Computed values

Compound & Functional & Ideal work of separation [J m-2] & Shortest interatomic distance across the interface [angstrom] & Interfacial dipole shift [eV] \\
\hline
Cu2ZnSiTe4(110) on an Ag2SeO4(011) substrate & r2SCAN+rVV10 & 0.72 & 1.95 & -0.52 \\
Ca2SnO4(010) on a cubic SrZrO3(110) substrate & r2SCAN+rVV10 & 1.90 & 2.04 & 0.75 \\